First-principles data

SrCaAl2O5 (Cm, monoclinic) by MGGAC -> median energy of the optical transitions 11.73 eV
Zn4SiGeO8 (C2/m, monoclinic) by DFT-r2SCAN -> median energy of the optical transitions 10.94 eV
Ca2Cu2PAs (P-6m2, hexagonal) by DFT-r2SCAN -> median energy of the optical transitions 3.039 eV
alpha-Ga2O3 (R-3c), +6.75% shear strain between [11-20] and [1-100] by DFT-r2SCAN -> median energy of the optical transitions 10.61 eV, energy relative to the unstrained cell 15.60 meV/atom, shear stress 7.588 GPa
CsBrF6 (cesium hexafluorobromate(V)) (R-3m, rhombohedral), on the lattice of CsClF6 by DFT-r2SCAN -> median energy of the optical transitions 7.752 eV
AlB3N3P (P-6m2, hexagonal) by r2SCAN-L -> median energy of the optical transitions 5.185 eV
CaSiF6 (R-3), -1% uniaxial strain along [0001] by DFT-PBEsol -> median energy of the optical transitions 16.45 eV, uniaxial stress, positive in tension -0.364 GPa
CSe2 (carbon diselenide) (Cmce, orthorhombic) by BEEF-vdW -> median energy of the optical transitions 3.342 eV
thortveitite-type scandium digermanate (C2/m, monoclinic), at 9 GPa by HSE06+BSE -> median energy of the optical transitions 8.605 eV
BaAgAlF6 (P312), at 6 GPa by mTASK -> median energy of the optical transitions 19.86 eV
CS2 (carbon bisulfide) (Cmce, orthorhombic), at 0.5 GPa by rev-vdW-DF2 -> median energy of the optical transitions 3.890 eV
KTlCa2Br6 (R3, rhombohedral) by DFT-PBEsol -> median energy of the optical transitions 7.140 eV
YbFCl (P4/nmm, tetragonal), at 3 GPa by Hartree-Fock (remark: 4f levels left out) -> median energy of the optical transitions 20.50 eV
WTeO6 (P3) by DFT-HSE06 -> median energy of the optical transitions 6.653 eV
ordered HgSe0.75S0.25 (Pm, monoclinic) by r2SCAN+D3(BJ) -> median energy of the optical transitions 4.363 eV
AgBC4As4 (P-43m, cubic) by DFT-PBEsol -> median energy of the optical transitions 3.617 eV